Li4HCl3 [Pm-3m] was studied in r²SCAN+rVV10 (remark: doubtful: it includes the strain energy of another functional's geometry), where its mixing enthalpy with respect to Fm-3m LiCl and Fm-3m LiH equals 76.85 meV per atom.